Simulation summary

A Dy-for-Zn substitution in RbZn4(BO3)3 [P2/c] (Wyckoff site 4g, x = 0.21, y = 0.33, z = 0.56, growth conditions minimizing the defect's E_form) was studied in r²SCAN with HSE06 band edges, where its formation energy in the +1 charge state with the Fermi level at the valence band maximum equals -1.43 eV.
the SrCa2SnTe4 (10-1) surface [P2/m] (SrCaTe2-terminated, with CaSnTe2 beneath, from the bulk band edges) was studied in DFT-HSE06, where its ionization potential equals 4.33 eV.